Calculated properties

t-Hf₀.₅Zr₀.₅O₂ (110) slab in vacuum (P42/nmc, 6 cation layers), indexed using lattice parameters 3.6, 3.6 and 5.2 Å, Hf planes alternating with Zr planes, 2 exchange(s) of type O → 2 F per 26 Å² on each of the two surfaces / r²SCAN+rVV10 (remark: not checked against measurements) / energy of the parent bulk crystal relative to the bulk monoclinic (P21/c) phase 94.9 meV per cation
a free-standing (112) film of 8 cation layers cut from tetragonal (P42/nmc) ZrO2, indexed on a 3.6 × 3.6 × 5.2 Å cell, with 3 HF taken up on each face per 37 Å² cell / r²SCAN+rVV10 (remark: not checked against measurements) / energy of the parent bulk crystal relative to the bulk monoclinic (P21/c) phase 60.9 meV per cation
unsupported 8-cation-layer (011) slab cleaved from ferroelectric o-HfO₂ (Pca21), polar along c, each face carrying 1 NH in place of 1 O per 37 Å² / HSE06 on r²SCAN+rVV10 geometries (remark: not checked against measurements) / energy of the parent bulk crystal relative to the bulk monoclinic (P21/c) phase 72.4 meV per cation